Computed values

non-crystalline In-Ga oxide of metal composition In:Ga = 1:1, 17 O atoms (those within 4 Å of the defect) at an O vacancy holding two H (charge 0; as two H on metals; the missing O was bonded to 1 In and 2 Ga; nearest metals Ga at 1.9 Å, Ga at 2.0 Å, In at 2.2 Å, In at 3.2 Å and Ga at 3.2 Å) | r2SCAN (remark: not checked against measurements; a learned potential made the glass) | site-averaged initial-state O 1s CLBE shift relative to the same sites without the defect 0.00 eV
pristine ruthenium (0001) substrate, surface Ru atom (bonded to 9 Ru, and to S of the adsorbate; 0.1 Å above the adsorbate-free surface's top heavy atom) beside intact adsorbed SO2, θ = 0.99 nm⁻² | PBEsol ΔSCF on r2SCAN+rVV10 geometries | Ru 3d5/2 binding energy (referenced to the Fermi level, calibrated to one measured line) 279.60 eV | Ru 3d5/2 chemical shift referenced to the substrate's own Ru 3d5/2 line -0.39 eV
ZnF2(110), ligand transfer F* + SiCl2(CH3)2 → Cl* + SiFCl(CH3)2, which hands Cl to a top Zn atom (originally bonded to 5 F), 1.65 nm² cell | RPBE//r2SCAN+rVV10 (remark: r2SCAN+rVV10 missed its lab check on barriers) | activation energy from the adsorbed state 0.86 eV | TS energy relative to separated reactants 0.99 eV | reverse activation barrier relative to the adsorbed products 0.69 eV | maximum energy climb along the path through desorption, from any state to a later one 0.99 eV
gaseous CHF2Br, name: bromodifluoromethane | ωB97X-D3(BJ) | C–H interatomic distance 1.089 angstrom | center-to-ligand C-F separation 1.341 angstrom | C–Br interatomic distance 1.929 angstrom | θ(Br–C–F) 110 deg | θ(Br–C–H) 109 deg | F–C–F valence angle 108 deg
gaseous HfCl4(C2H4), name: tetrachloro(ethylene)hafnium | ωB97X-D3(BJ) | vibrational zero-point energy 1.604 eV
a 6-atom Cu cluster on monolayer 1T-SnS2, lowest form found, unreacted with the surface | PBEsol (remark: the same calculation in r2SCAN+rVV10 missed its lab check; a much lower form may have been missed; a larger cell may hold a lower, longer shape; rests on an intact structure that is metastable against reacting with the surface) | energy required to break up into separate 3- and 3-atom clusters on the surface 1.67 eV
aqueous-phase Al–O bond scission by HF2⁻ in the aluminum silicate model cluster [Al(OH)3-OSi(OH)3]⁻, 3 additional explicit water molecules, 1 M etchant, pathway in which the metal first binds the incoming group | ωB97M-V/SMD//B3LYP-D4 (remark: this method missed its lab check; continuum solvation is poor at so high a charge; the metal has fewer neighbors than in many solids, so may react far more easily than its film; the metal may hold too few waters; ωB97M-V's barriers on metals are below measured ones; forms with a further bridge, which can be much lower, were left out) | Gibbs free energy barrier at 25 °C (largest rise from the reactants or any preceding minimum) 44.3 kJ mol⁻¹ | log10 of the reaction rate per bond in 1/s from the Eyring equation at 25 °C with 1 M etchant 5.0
β-Ga2O3(010) prehydroxylated to 5.8 terminal and 5.8 bridging OH per nm² and then modified by exchanging 2.9 OH per nm² for F, reaction OH(surface) + 1/2 F2(g) → F(surface) + 1/2 O2(g) + 1/2 H2(g), A = 1.37 nm² per surface cell | RPBE//r2SCAN+rVV10 (remark: not checked against measurements) | cumulative average reaction energy up to this coverage, starting from zero -0.82 eV
dried amorphous SiO2, with strained, exposed Si and 1.4 free OH per nm², reaction [C6H5N]H* + MoCl5 → [C6H5N]MoCl4* + HCl at a full inhibitor layer of aniline (bound by aniline → C6H6N* + H*; 1.4 per nm²), less one molecule per cell,, 1.45 nm² cell | optB88-vdW//r2SCAN+rVV10 (remark: not checked against measurements; one patch of a glass that a learned potential made; the slab has a lower form) | TS energy relative to separated reactants 0.83 eV | activation barrier from the adsorbed state 1.84 eV | final-state energy with products adsorbed, relative to reactants at infinite separation -0.38 eV | overall energy change of reaction from isolated reactants to isolated products -0.10 eV
TiSi2 (Cmcm), point defect C_i | PBEsol + defect scattering theory (remark: not checked against measurements) | average residual resistivity per at.% over crystal directions, dilute limit 22.1 μΩ cm per at.%
reaction Cu(iPr-amd)* → Cu* + iPr-amd* on Al-terminated θ-CuAl2(001) precovered with 3.8 CH3 per nm², 1.83 nm² cell, iPr-amd: N,N'-diisopropylacetamidinate | RPBE//rev-vdW-DF2 (remark: the surface itself rearranges; the layer rearranges into a lower form than its reference; the search may have missed a lower arrangement of the layer) | E_TS − E_IS, with the adsorbed reactant as initial state 1.08 eV | apparent activation energy relative to the gas-phase reactant -1.38 eV | change in transition-state energy from the clean surface, with both energies relative to the gas 0.72 eV
Ta on Pt's site in free-standing monolayer 1T-PtSe2 | dielectric-dependent range-separated hybrid r2SCAN | preferred charge state when the Fermi level lies at the middle of the band gap 1 e | highest accessible stable charge state q 1 e | minimum stable charge state -1 e
C (Fd-3m), point defect Na_C, energetically preferred configuration in each charge state | DD-r2SCAN (remark: the spin is unsure) | minimum eigenvalue of the elastic dipole tensor P(q = -1), electron chemical potential at the VBM (positive for a defect that expands the host) 28.2 eV | P_2 (principal elastic dipole components ordered P_1 ≤ P_2 ≤ P_3, positive = expansive), q = -1, E_F = E_VBM 31.2 eV | elastic dipole tensor, max. principal value (q = -1, E_F at VBM, > 0 for expansion) 33.4 eV
SF3 + Cl⁺ + 2e⁻ channel in the electron ionization of gas-phase SF3Cl | PBE0-D3(BJ)//ωB97X-D3(BJ) (remark: not checked against measurements) | thermodynamic threshold energy at 0 K 15.32 eV
glassy InGaZnO4, In atom (bonded to 6 O; 2.61 Å from the defect) at interstitial H (charge +1; as a hydroxyl; nearest metals Zn at 2.3 Å, In at 2.5 Å, In at 2.6 Å, Ga at 2.8 Å and Zn at 3.0 Å) | r2SCAN (remark: such values missed their lab check, which had only other elements; a learned potential made the glass) | ¹¹⁵In NQCC (C_Q) 128 MHz | electric field gradient asymmetry parameter 0.48
interstitial H near the a-HfO2/a-InGaZn4O7 interface, d = 0.7 Å from interface 2 into a-HfO2, bonding: 1 O (q = +1), 1 In + 1 Zn (q = -1) | HISS (remark: one site in one model; shallow levels aren't counted) | stable charge state across the a-InGaZn4O7 band gap 1 e